* Cr4CoIr3C2 (Cm): GGA-PBEsol mean distance from Ir to its 12 nearest neighbours 2.674 Å, mean distance from Co to its 12 nearest neighbours 2.661 Å
* Rh2Ir5Pt (C222): r²SCAN mean distance from Ir to its 12 nearest neighbours 2.716 Å
* Fe2Ir2Rh2Pt3 (Cm): GGA-PBEsol (remark: not the ground state) mean distance from Ir to its 12 nearest neighbours 2.686 Å, mean distance from Rh to its 12 nearest neighbours 2.687 Å